Calculated properties

Formula & System & Method & Remark & Result \\
\hline
bare W(110) & reaction [C3H2N2]H* + MoCl5 → [C3H2N2]MoCl4* + HCl at a full inhibitor layer of imidazole (bound by imidazole → C3H3N2* + ½ H2; 6.1 per nm²), 1.48 nm² cell, gas at 10 Pa & transition-state theory on optB88-vdW//r²SCAN+rVV10 & not checked against measurements; each molecule is taken to wait as the bound ion; from a constrained structure, not a true saddle; the adsorbed precursor is ionized, so this holds only at about one per cell; with estimated vibrations & log10(r$_{net}$ / s⁻¹) per site at 250 °C, competing reactions neglected -12.0; log10(r$_{net}$ / s⁻¹) per site at 400 °C, competing reactions neglected -6.8; log10(r$_{net}$ / s⁻¹) per site at 550 °C, competing reactions neglected -3.5 \\
bare TiN(100) & reaction [C5H7O2]* + RuCpEt(CO)2 → Et* + [C5H7O2]Ru(C5H5)(CO)2* (RuCpEt(CO)2 = dicarbonyl(cyclopentadienyl)(ethyl)ruthenium) at a full inhibitor layer of acetylacetone (enol) (bound by Hacac → C5H7O2* + ½ H2; 3.4 per nm²), 1.78 nm² cell, gas at 10 Pa & transition-state theory on optB88-vdW//r²SCAN+rVV10 & not checked against measurements; from a constrained structure, not a true saddle; its electronic state is in doubt; the final products' energy is unknown; with estimated vibrations & log10(r$_{net}$ / s⁻¹) per site at 150 °C, competing reactions neglected -52.5; log10(r$_{net}$ / s⁻¹) per site at 250 °C, competing reactions neglected -42.9; log10(r$_{net}$ / s⁻¹) per site at 350 °C, competing reactions neglected -36.3 \\
Ru(0001) (clean surface) & reaction TaCl5 → TaCl4* + Cl* at a full inhibitor layer of butanethiol (bound by BuSH → C4H9S* + ½ H2; 5.7 per nm²), A = 1.57 nm², P = 10 Pa & transition-state theory on optB88-vdW//r²SCAN+rVV10 & not checked against measurements; an unconfirmed saddle; the inhibitors move aside, over an unknown barrier; the product can fall back, so it assumes a further step that takes 1 s; with estimated vibrations & log10(r$_{net}$ / s⁻¹) per site at 250 °C, competing reactions neglected -25.9; log10(r$_{net}$ / s⁻¹) per site at 400 °C, competing reactions neglected -23.2; log10(r$_{net}$ / s⁻¹) per site at 550 °C, competing reactions neglected -21.4 \\
amorphous SiO2 with 4.1 OH per nm² & reaction Mo(CO)6 → Mo(CO)5* + CO at a full inhibitor layer of octylphosphonic acid (bound by OctPO3H2 + OH* → PC8H18O3* + H2O; 4.1 per nm²), 1.45 nm² cell, gas at 10 Pa & transition-state theory on optB88-vdW//r²SCAN+rVV10 & not checked against measurements; from a constrained structure, not a true saddle; one patch of a glass that a learned potential made; the final products' energy is unknown; the slab has a lower form; with estimated vibrations & log10(r$_{net}$ / s⁻¹) per site at 150 °C, competing reactions neglected -67.5; log10(r$_{net}$ / s⁻¹) per site at 250 °C, competing reactions neglected -54.7; log10(r$_{net}$ / s⁻¹) per site at 350 °C, competing reactions neglected -46.0 \\
bare Co(0001) & reaction CoCp(CO)2 → Co(CO)2* + C5H5* (CoCp(CO)2 = dicarbonyl(cyclopentadienyl)cobalt) at a full inhibitor layer of acetylacetone (enol) (bound by Hacac → C5H7O2* + ½ H2; 2.7 per nm²), 1.47 nm² cell, gas at 10 Pa & transition-state theory on optB88-vdW//r²SCAN+rVV10 & not checked against measurements; a higher saddle may lie on the way; an unconfirmed saddle; the inhibitors move aside, over an unknown barrier; the product can fall back, so it assumes a further step that takes 1 s; with estimated vibrations & log10(r$_{net}$ / s⁻¹) per site at 150 °C, competing reactions neglected -23.5; log10(r$_{net}$ / s⁻¹) per site at 250 °C, competing reactions neglected -19.3; log10(r$_{net}$ / s⁻¹) per site at 350 °C, competing reactions neglected -16.5 \\
bare a-Al$_{2}$O$_{3}$ & reaction RuCp2 → Ru(C5H5)* + C5H5* (RuCp2 = bis(cyclopentadienyl)ruthenium), A = 1.11 nm², P = 10 Pa & transition-state theory on rev-vdW-DF2//r²SCAN+rVV10 & this method missed its lab check on sticking probabilities; a lower path may exist; includes a rearrangement of the surface; one patch of a glass that a learned potential made; the product can fall back, so it assumes a further step that takes 1 s & log10(r$_{net}$ / s⁻¹) per site at 150 °C, competing reactions neglected -20.4; log10(r$_{net}$ / s⁻¹) per site at 250 °C, competing reactions neglected -18.9; log10(r$_{net}$ / s⁻¹) per site at 350 °C, competing reactions neglected -17.9; log10(r$_{net}$ / s⁻¹) per site at 450 °C, competing reactions neglected -17.1 \\
amorphous HfO2 with 6.7 OH per nm² & reaction [C6H6O3P]* + HfCl4 → Cl* + [C6H6O3P]HfCl3* at a full inhibitor layer of phenylphosphonic acid (bound by PhPO3H2 + OH* → PC6H5O3* + H* + H2O; 3.3 per nm²), 1.19 nm² cell, gas at 10 Pa & transition-state theory on ωB97M-V//r²SCAN+rVV10 & not checked against measurements; from a constrained structure, not a true saddle; in the adsorbed product the ligand only bridges to the surface; one patch of a glass that a learned potential made; the product can fall back, so it assumes a further step that takes 1 s; the top may be a constrained point on the way into the layer; the top of the way in, as none of the reaction's own was located; with estimated vibrations & log10(r$_{net}$ / s⁻¹) per site at 150 °C, competing reactions neglected 1.0; log10(r$_{net}$ / s⁻¹) per site at 250 °C, competing reactions neglected -0.4; log10(r$_{net}$ / s⁻¹) per site at 350 °C, competing reactions neglected -2.7 \\
bare Cu(111) & reaction [C4H9S]* + AlH3(NMe3) → [C4H9S]AlH3* + NMe3 (AlH3(NMe3) = trihydrido(trimethylamine)aluminium) at a full inhibitor layer of butanethiol (bound by BuSH → C4H9S* + ½ H2; 6.1 per nm²), 1.48 nm² cell, gas at 10 Pa & transition-state theory on optB88-vdW//r²SCAN+rVV10 & not checked against measurements; a higher saddle may lie on the way; with estimated vibrations & log10(r$_{net}$ / s⁻¹) per site at 150 °C, competing reactions neglected -25.8; log10(r$_{net}$ / s⁻¹) per site at 250 °C, competing reactions neglected -20.9; log10(r$_{net}$ / s⁻¹) per site at 350 °C, competing reactions neglected -17.5 \\
wurtzite CoO(0001) with 5.7 bridging OH per nm² (a model of native cobalt oxide) & reaction C2H5O* → C2H4 + OH* at a full inhibitor layer of ethanol (bound by EtOH + OH* → C2H5O* + H2O; 5.7 per nm²), surface cell area 1.40 nm² & transition-state theory on rev-vdW-DF2//r²SCAN+rVV10 & r2SCAN+rVV10 missed its lab check on layers' densities and losses; the initial surface has a lower form; the loss may only thin the layer; the reference surface relaxed to a lower form; this method nearly closes the oxide's gap; with estimated vibrations & log10(r$_{net}$ / s⁻¹) per site at 150 °C, competing reactions neglected -8.4; log10(r$_{net}$ / s⁻¹) per site at 250 °C, competing reactions neglected -4.2; log10(r$_{net}$ / s⁻¹) per site at 350 °C, competing reactions neglected -1.4; log10(r$_{net}$ / s⁻¹) per site at 450 °C, competing reactions neglected 0.7 \\
Si0.5Ge0.5(100), with OH on each dimer's Si and H on its Ge, on alternate sides of the row & reaction O-H* + MoO2Cl2 → O-MoO2Cl* + HCl at a full inhibitor layer of (dimethylamino)trimethylsilane (bound by SiMe3(NMe2) + H* → SiC3H9* + C2H7N; 3.3 per nm²), less one molecule per cell,, 1.22 nm² cell, gas at 10 Pa & transition-state theory on rev-vdW-DF2//r²SCAN+rVV10 & not checked against measurements; one random arrangement of the alloy; with estimated vibrations & log10(r$_{net}$ / s⁻¹) per site at 250 °C, competing reactions neglected -0.4; log10(r$_{net}$ / s⁻¹) per site at 400 °C, competing reactions neglected -0.5; log10(r$_{net}$ / s⁻¹) per site at 550 °C, competing reactions neglected -0.6 \\
hydroxylated m-ZrO$_{2}$($\bar{1}$11) surface (4.5 bridging OH/nm²) & reaction O-H* + Zr(NMe2)4 → O-Zr(NMe2)3* + HNMe2 (Zr(NMe2)4 = tetrakis(dimethylamido)zirconium) at a full inhibitor layer of butanethiol (bound by BuSH + OH* → C4H9S* + H2O; 3.0 per nm²), less one molecule per cell,, A = 1.33 nm², P = 10 Pa & transition-state theory on HSE06-D3(BJ)//r²SCAN+rVV10 & not checked against measurements; an unconfirmed saddle; other bonds change too; with estimated vibrations & log10(r$_{net}$ / s⁻¹) per site at 150 °C, competing reactions neglected 4.2; log10(r$_{net}$ / s⁻¹) per site at 250 °C, competing reactions neglected 3.2; log10(r$_{net}$ / s⁻¹) per site at 350 °C, competing reactions neglected 1.4 \\
Mo(110) (clean surface) & reaction MoF6 → MoF4* + F* + F* at a full inhibitor layer of (dimethylamino)trimethylsilane (bound by SiMe3(NMe2) → SiC5H14N* + ½ H2; 2.0 per nm²), less one molecule per cell,, A = 1.54 nm², P = 10 Pa & transition-state theory on optB88-vdW//r²SCAN+rVV10 & not checked against measurements; from a constrained structure, not a true saddle; other bonds change too; with estimated vibrations & log10(r$_{net}$ / s⁻¹) per site at 250 °C, competing reactions neglected 4.2; log10(r$_{net}$ / s⁻¹) per site at 400 °C, competing reactions neglected 4.1; log10(r$_{net}$ / s⁻¹) per site at 550 °C, competing reactions neglected 4.1 \\
disordered RuO$_{2}$ layer on Ru(0001), with 3.8 OH per nm² (a model of ruthenium's native oxide) & reaction O-H* + Zr(NMe2)4 → O-Zr(NMe2)3* + HNMe2 (Zr(NMe2)4 = tetrakis(dimethylamido)zirconium), A = 1.57 nm², P = 10 Pa & transition-state theory on rev-vdW-DF2//r²SCAN+rVV10 & this method missed its lab check on sticking probabilities; includes a change of the surface's moments; includes a rearrangement of the surface; its electronic state is in doubt; one patch of a glass that a learned potential made & log10(r$_{net}$ / s⁻¹) per site at 150 °C, competing reactions neglected 4.2; log10(r$_{net}$ / s⁻¹) per site at 250 °C, competing reactions neglected 4.1; log10(r$_{net}$ / s⁻¹) per site at 350 °C, competing reactions neglected 4.1; log10(r$_{net}$ / s⁻¹) per site at 450 °C, competing reactions neglected 4.1 \\
amorphous WO3 with 4.1 OH per nm² (a model of tungsten's native oxide) & reaction [C2H3O2]* + MoCl5 → Cl* + [C2H3O2]MoCl4 at a full inhibitor layer of acetic acid (bound by AcOH + OH* → C2H3O2* + H2O; 3.4 per nm²), 1.46 nm² cell, gas at 10 Pa & transition-state theory on rev-vdW-DF2//r²SCAN+rVV10 & not checked against measurements; from a constrained structure, not a true saddle; one patch of a glass that a learned potential made; with estimated vibrations & log10(r$_{net}$ / s⁻¹) per site at 250 °C, competing reactions neglected -11.2; log10(r$_{net}$ / s⁻¹) per site at 400 °C, competing reactions neglected -9.0; log10(r$_{net}$ / s⁻¹) per site at 550 °C, competing reactions neglected -7.6 \\
H-passivated Si(110) with a single H bonded to every outermost Si atom & reaction Ge2H6 → GeH2(GeH3)* + H* (opening one of the surface's Si-Si bonds), A = 1.25 nm², P = 10 Pa & transition-state theory on HSE06-D3(BJ)//r²SCAN+rVV10 & r2SCAN+rVV10 missed its lab check on sticking probabilities; a higher saddle may lie on the way; other bonds change too; the product can fall back, so it assumes a further step that takes 1 s & log10(r$_{net}$ / s⁻¹) per site at 150 °C, competing reactions neglected -22.6; log10(r$_{net}$ / s⁻¹) per site at 250 °C, competing reactions neglected -18.2; log10(r$_{net}$ / s⁻¹) per site at 350 °C, competing reactions neglected -16.3; log10(r$_{net}$ / s⁻¹) per site at 450 °C, competing reactions neglected -15.7 \\